Simulation summary

hexagonal lanthanum oxysulphide, (01-11) facet
functional: r²SCAN+rVV10
ionization potential: 5.04 eV